{"compound": "bare Ru(0001) versus amorphous HfO2 with 6.7 OH per nm²", "system": "initial uptake of (cyclopentadienyl)trimethoxohafnium with no inhibitor, precursor at 10 Pa", "method": "transition-state theory on r2SCAN+rVV10 (no better than guessing on published processes)", "remark": "this method missed its lab check on sticking probabilities; first steps on ideal surfaces, not a film's selectivity; one patch of a glass that a learned potential made; this approach missed its lab check on selectivity; uptake on HfO2 may be too high; uptake on Ru(0001) may be too high", "log10 of the uptake rate on Ru(0001) over that on HfO2 (150 °C)": 0.0, "log10 of the uptake rate on Ru(0001) over that on HfO2 (250 °C)": 0.0, "log10 of the uptake rate on Ru(0001) over that on HfO2 (350 °C)": 0.0}